DFT results

HSE06@PBE predicts that WMoO4 (Cm) has a calculated VBM–CBM gap of 1.59 eV.